Computed values

Q: What does DFT (PBEsol) give for C1 N3 Nb4 (space group R-3m) (+4.5% shear deformation between [0001] and [1-100])?
A: The mean distance to the nearest neighbour is 2.165 Å, the shortest distance from C to its first shell of neighbours is 2.166 Å and the longest distance from C to its first shell of neighbours is 2.175 Å.

Task: estimate the DFT (PBE) result for cadmium zinc telluride (CdZn<sub>4</sub>Te<sub>5</sub>) (space group I-4m2) (+1.5% (001) biaxial strain, out-of-plane dimension fixed).
Answer: mean distance to the nearest neighbour 2.727 Å, shortest distance from Te to its first shell of neighbours 2.709 Å and longest distance from Te to its first shell of neighbours 2.862 Å

Task: estimate the DFT (r2SCAN) result for molybdenum tungsten oxide (MoW<sub>2</sub>O<sub>9</sub>) (space group Cmmm) (under uniaxial strain of +3% in the [001] direction, other dimensions fixed).
Answer: mean distance to the nearest neighbour 1.913 Å, shortest distance from Mo to its first shell of neighbours 1.897 Å and longest distance from Mo to its first shell of neighbours 1.954 Å

Q: What does DFT (r2SCAN) give for Hg4S3Se (space group P3m1) (on the lattice of Cd4S3Se)?
A: The mean distance to the nearest neighbour is 2.562 Å and the mean distance from the Hg site to its 4 nearest neighbours is 2.577 Å.

Task: estimate the DFT (PBE) result for intermetallic LiPrTl<sub>2</sub> (space group R-3m) (-3.6% (10-10) biaxial strain, out-of-plane dimension fixed).
Answer: mean distance to the nearest neighbour 3.111 Å, shortest distance from Li to its first shell of neighbours 3.094 Å and longest distance from Li to its first shell of neighbours 3.298 Å

Q: What does DFT (PBE) give for dhcp aluminum (+2.25% shear deformation between [1-100] and [11-20])?
A: The mean distance to the nearest neighbour is 2.823 Å, the shortest distance from Al to its first shell of neighbours is 2.823 Å and the longest distance from Al to its first shell of neighbours is 2.879 Å.

Task: estimate the DFT (r2SCAN) result for yttrium aluminum nitride (Y<sub>2</sub>AlN<sub>3</sub>) (space group C2/m) (at the lattice parameters of Sc<sub>2</sub>AlN<sub>3</sub>).
Answer: mean distance to the nearest neighbour 2.073 Å and mean distance from the Y site to its 6 nearest neighbours 2.219 Å

Task: estimate the DFT (r2SCAN) result for titanium tantalum niobium carbide (TiTa<sub>2</sub>NbC<sub>4</sub>) (space group Cmmm) (+4.5% shear deformation between [100] and [001]).
Answer: mean distance to the nearest neighbour 2.165 Å, shortest distance from Ta to its first shell of neighbours 2.171 Å and longest distance from Ta to its first shell of neighbours 2.271 Å